Calculated properties

| compound | case | functional | remark | result |
|---|---|---|---|---|
| freestanding (001)-oriented ZrO2 thin film 8 cation layers thick, cut from the ferroelectric orthorhombic Pca2_1 phase | polar axis: c, adsorbates: none, face labels: as-cut polarization | r2SCAN+rVV10 | not checked against measurements; the film left that phase as it relaxed, and what it became depends on the search | cation-plane spacing d(7–8), numbered inwards from the face at the positive end of the polarisation 2.730 Å |
| GaN (wurtzite), Sc content 25% of cation sites | (0001) film, -2% biaxial strain, Ga36Sc12N48 SQS cell, homogeneous polarization switching via the h-BN-like structure | PBEsol | not checked against measurements | ferroelectric switching barrier 482.2 meV per formula unit; reaction energy of polarization switching, E_final − E_initial, without dopant rearrangement 1.3 meV per formula unit |
| pseudomorphic Mo on Ta(100) | - | RPBE | the same calculation in r2SCAN+rVV10 missed its lab check on wetting | ΔE per atom for adding monolayer 1 from unstrained bulk metal (< 0 for wetting) 0.15 eV; incremental formation energy per atom of layer 2 vs. unstrained bulk metal 0.10 eV; incremental formation energy per atom of layer 3 vs. unstrained bulk metal 0.20 eV; difference in surface energy between the 1 ML-covered and clean substrate, film atoms referenced to the bulk metal 0.22 J m⁻²; binding energy per atom of the first monolayer relative to free atoms (positive = bound) 5.50 eV; burial energy per atom of the first monolayer, below the substrate's top layer -0.42 eV |
| monoclinic (P21/c) HfO2 with Sc on 12.5% of the cation sites and compensating vacancies on 3.12% of the O sites | clamped to the polar phase's (001) plane at +2% biaxial strain, in its own lowest orientation, one quasi-random Hf28Sc4O62 cell | r2SCAN+rVV10 | - | average QTAIM atomic charge of Sc 2.11 e; average QTAIM atomic charge of Hf 2.72 e; average QTAIM atomic charge of O -1.36 e |
| loss of H⁺ from [AsO2(OH)2]⁻ to give [AsO3(OH)]²⁻ in aqueous solution | - | PBE0-D3(BJ)/SMD//B3LYP-D4 with 12 explicit outer waters | the same calculation in ωB97M-V/SMD missed its lab check; the method's mean absolute error on like measurements is 2.2 log units | pKa (25 °C) 7.0 |
| amorphous In-Ga-Zn oxide (In:Ga:Zn = 1:4:1) | O atom (bonded to 3 Ga; 3.44 Å from the defect) at an O vacancy holding one H (charge -1; as H on metal; the missing O was bonded to 3 Ga; nearest metals Ga at 1.8 Å, Ga at 2.2 Å, Ga at 2.4 Å, Ga at 2.8 Å and Zn at 3.2 Å) | LAK on r2SCAN geometries | such values missed their lab check; a learned potential made the glass; it may ionize in a larger cell; metals trap two of the electrons, and in HSE06 such forms are almost never as stable as charge +1 | NQCC C_Q for ¹⁷O 4.46 MHz |
| H-decorated O vacancy near the interface of amorphous SiO2 on amorphous InGaZnO4 (interface model 2) | a-SiO2 side of interface 2, d = 5.7 Å | HSE06 | one site in one model; the passivant doesn't stay bonded at the defect; its depth differs with its charge; not checked against measurements | dissociation energy for release of a free H atom, EF = E_VBM of a-InGaZnO4 4.88 eV; dissociation energy for release of a free H atom, EF at midgap of a-InGaZnO4 3.56 eV |
| the reaction Al(N(CH3)2)F* → AlF* + N(CH3)2* on Al/Rh-terminated RhAl(110) | - | RPBE//rev-vdW-DF2 | - | intrinsic activation energy of the surface step, from the adsorbed reactant 0.80 eV |
| non-crystalline In–Ga–Zn oxide with [In]:[Ga]:[Zn] = 4:1:1 | O atom (bonded to 2 In and 1 Ga; 2.99 Å from the defect) at interstitial H (charge -1; as H on metal; nearest metals In at 1.8 Å, In at 2.0 Å, In at 2.9 Å, In at 3.0 Å and Ga at 3.0 Å) | LAK on r2SCAN geometries | such values missed their lab check; a learned potential made the glass; usually not the lowest form at this charge | NQCC C_Q for ¹⁷O 5.02 MHz |
| amorphous In-Ga-Zn oxide (In:Ga:Zn = 2:1:1) | In atom (bonded to 6 O; 2.59 Å from the defect) at interstitial H (charge -1; as a hydroxyl; nearest metals Zn at 2.4 Å, Zn at 2.5 Å, In at 2.6 Å, In at 2.8 Å and In at 3.0 Å) | r2SCAN | not checked against measurements; a learned potential made the glass; metals trap two of the electrons, and in HSE06 such forms are almost never as stable as charge +1; without the cell's charged background, about 0.2 eV higher per unit of positive charge; with the core hole its sign may differ | initial-state indium 1s core-electron binding energy minus its mean value in the film without defects 0.13 eV; In 1s binding energy shift in the initial-state approximation, relative to the same atom without the defect -0.06 eV |
| Ge dangling bond (backed by two Ge and one O) with P in place of the Ge near the interface of HfO2 on Ge(001) | 0.3 Å into the germanium from its lower (001) interface with HfO2 (interface 2) | HSE06 | one site in one model; shallow levels aren't counted | q for all EF within the Ge band gap 0.00 e |
| aqueous equilibrium [Sc(H2O)7]³⁺ + F⁻ ⇌ [ScF(H2O)5]²⁺ + 2 H2O | - | ωB97M-V/C-PCM//B3LYP-D4 with no outer waters | the same calculation in ωB97M-V/SMD missed its lab check | log K for binding at 25 °C 31.0 |